Computed values

a normal As–As bond plus one extra F atom near the interface of Al2O3 with As-terminated GaAs(001) (top interface Al2O3/GaAs(001) with As termination, no. 1, 1.0 Å on the GaAs side) was studied in hybrid DFT (HSE06) (remark: one site in one model; the passivant doesn't stay bonded at the defect; the defect moves or rebonds away from this site; this method missed its lab check), where its A_iso(75As) of the atom with the highest spin population, q = 0 equals 136.7 MHz.
interstitial hydrogen close to the interface between pseudomorphic Al0.25Ga0.75As and GaAs(001) (2.8 Å into the Al0.25Ga0.75As from interface 1, bonded to 1 As + 1 Ga at charge +1, bonded to 1 Al at charge -1) was studied in hybrid DFT (HSE06) (remark: one site in one model; this method missed its lab check), where its A_iso(75As) of the atom with the highest spin population, q = 0 equals 293.1 MHz.